DFT results

Compound, Symmetry, Case, Theory, Remark, Result, lab value
Ga2AlP3, P63mc, -, PBEsol, -, average electron effective mass 0.33 mₑ, -
Ba2AlTaO6, P4/mmm, -, PBEsol, doubtful, mh* (harmonic average over directions) 1.450 mₑ, -
CdGeCS, Pmm2, -, PBEsol, without LO-TO splitting, maximum zone-center phonon frequency (no LO-TO splitting) 721 1/cm, -
Lu2TiAlO6, I4/m, -, PBEsol, -, formation enthalpy -3.13 eV per atom, -
Na2NiSiO4, Pc, -, PBE+U, -, formation enthalpy -2.30 eV per atom, -
BaSrHfSnO6, Pmmm, -, SevenNet-0 (machine-learned potential), without LO-TO splitting, maximum zone-center phonon frequency (no LO-TO splitting) 741 1/cm, -
GeS, -, sheet, RPBE, -, E_vac − E_CBM 3.17 eV, -
CrSb3Fe2O9, C2/m, -, r2SCAN, -, total magnetic moment per atom 0.00 Bohr magnetons per atom, -
InGaZnO4, R3m, -1.6% biaxial strain in the (0001) plane, PET-OMat-S+D3(BJ) (machine-learned potential), -, cell volume per atom 11.8 Å³/atom, -
TaWS2Se2, -, isolated sheet, MS2, doubtful, work function φ 5.47 eV, -
InGa2AlP4, Pm, -2% uniaxial strain along [001], LDA, -, mh* (harmonic average over directions) 0.257 mₑ, -
ilmenite LiNbO3, -, at 4 GPa, PBEsol, -, volume strain εV -4.317 %, -
zinc-blende GaSb, F-43m, -, LDA, -, K0 56 GPa, "bulk modulus = 56.14 GPa (298 K, isothermal)"
tetragonal CaTiO3, I4/mcm, -, PBE, -, crystal density 3.942 g/cm3; average nearest-neighbor distance ⟨dNN⟩ 2.057 Å; unit cell dimension a 5.409 Å; unit cell dimension c 7.829 Å; mean Ca-site bond distance (CN = 12) 2.739 Å, "a = 5.498, c = 7.783 Å (tetragonal, high-temperature phase, between 1498 and 1634 K); CaTiO3 (Pnma): density = 3.98 g/cm³ (298 K)"
LuScFe4O8, C2/m, -, PBEsol, not the ground state, unit cell dimension a 16.62 Å; length of lattice vector b 3.380 Å; unit cell dimension c 5.844 Å; crystal density 5.820 g/cm3; average nearest-neighbor distance ⟨dNN⟩ 1.985 Å; cell angle beta (conventional cell) 96.80 °, -
RuIr2Co, C2/m, +1.6% biaxial strain in the (001) plane, BLYP, -, total magnetic moment per atom 0.34 Bohr magnetons per atom, -
Cu2In2SSe3, C2, +1.5% biaxial strain in the (100) plane, LDA, -, strain energy 2.003 meV atom⁻¹; mean in-plane normal stress in the tension-positive convention 0.989 GPa, -
Re3B, Cmcm, -0.5% biaxial strain in the (001) plane, r2SCAN, -, DOS within ~0.2 eV of EF 0.547 states/eV per atom; strain energy 1.170 meV atom⁻¹; mean in-plane normal stress in the tension-positive convention -2.930 GPa, -
MgCo2O4, Pmmn, -1.2% biaxial strain in the (100) plane, r2SCAN, -, distance from Mg to its farthest first-shell neighbor 2.167 Å; lattice strain Δd/d0 of the (100) planes 0.610 %, -
ordered Mg0.5Zn0.5S0.5Se0.5, R3m, on the lattice of MgCdSSe, PBEsol, -, average nearest-neighbor distance ⟨dNN⟩ 2.605 Å; mean Zn-site bond distance (CN = 6) 2.681 Å, -
Sr4Mg3MnF16, Cm, -, r2SCAN, -, maximum atom-resolved spin moment 4.610 μB, -
Ti8C5, R-3m, -, PBEsol, -, cell volume per atom 12.1 Å³/atom, -
HfSSe, P2/m, +3% biaxial strain in the (100) plane, LDA, -, cell volume per atom 23.0 Å³/atom, -
ordered Mg0.5Zn0.5SiO3, C2/c, +2.25% shear strain between [100] and [010], HSE06+D3(BJ), doubtful: the cell may not be fully relaxed, calculated minimum direct band gap 6.171 eV, -
CrVO4, Cmmm, -, PBE, -, DOS within ~0.2 eV of EF 0.359 states/eV per atom; DOS spin polarization near EF 98.11 %; maximum atom-resolved spin moment 2.311 μB, "CrVO4 (Cmcm): ordered moment = 2.1 μB (for Cr, 4.2 K)"
Ti5TaAl2C4, P3m1, +2.4% biaxial strain in the (0001) plane, PET-OMat-S (machine-learned potential), -, cell volume per atom 13.3 Å³/atom, -
ordered Mg0.25Zn0.75S, P3m1, -3.6% uniaxial strain along [0001], PBEsol, -, unit cell dimension a 3.873 Å; unit cell dimension c 12.15 Å; crystal density 3.670 g/cm3; average nearest-neighbor distance ⟨dNN⟩ 2.316 Å; shortest center-to-vertex distance in the Mg coordination polyhedron 2.375 Å; distance from Mg to its farthest first-shell neighbor 2.414 Å, -
ordered Sc0.75In0.25N, P4/mmm, -2% uniaxial strain along [100], PBEsol, -, strain energy 5.627 meV atom⁻¹; uniaxial stress σ (positive in tension) -7.706 GPa, -
Ti4C3Si, P63/mmc, -, r²SCAN+SOC, -, calculated electronic band gap 0.00 eV, -
B1 MgO, -, -1.5% uniaxial strain along [111], LDA, -, mh* (harmonic average over directions) 0.861 mₑ; strain energy 2.371 meV atom⁻¹; uniaxial stress σ (positive in tension) -5.293 GPa, -
TiV3O6, R3, -, HSEsol, -, total magnetic moment per atom 0.10 Bohr magnetons per atom, -
WSTe, -, isolated sheet, revPBE, doubtful, ionization potential (IP) 4.19 eV, -